Calculated properties

amorphous HfO2 film with TaN(001) top and bottom electrodes and 4.8 × 10¹⁴ cm⁻² of extra oxygen, added Al atom (bonded to 1 O at 1.78 Å and 4 N at 1.93 to 2.23 Å; in the electrode's outer plane) at Al on Ta's site (in the electrode's outer plane) in a stack | PBEsol ΔSCF on r2SCAN geometries (remark: atoms' shifts narrowly missed their lab check; one small model of the interface; the stack has a lower, rebuilt form; the oxide's binding energies are probably too high) | Al 2p CEBE (zero at EF, scale calibrated to one measured line): 74.66 eV
amorphous Al2O3 between W(110) electrodes with 6.2 more O per nm², Al atom (bonded to 4 O at 1.75 to 1.88 Å and 1 H at 1.80 Å; bonded to the added H; 2.8 Å into the amorphous Al2O3 from the electrode's outer plane) at H on O's site (1.5 Å into the amorphous Al2O3 from the electrode's outer plane) in a stack | r2SCAN ΔSCF (remark: atoms' shifts narrowly missed their lab check; one small model of the interface; the stack has a lower, rebuilt form; includes a wider rearrangement of the stack; atoms move off their sites; the oxide's binding energies are probably too high) | Al 2p CEBE (zero at EF, scale calibrated to one measured line): 74.73 eV
Mo(110)/a-Al2O3/Mo(110) MIM structure with 6.2 added oxygen atoms per nm², Al atom (bonded to 4 O at 1.77 to 1.88 Å; 2.6 Å from the defect's centre; 2.5 Å into the amorphous Al2O3 from the electrode's outer plane) at H on O's site (1.0 Å outside the electrode's outer plane) in a stack | r2SCAN ΔSCF (remark: atoms' shifts narrowly missed their lab check; one small model of the interface; the stack has a lower, rebuilt form; the oxide's binding energies are probably too high) | Al 2p CEBE (zero at EF, scale calibrated to one measured line): 74.43 eV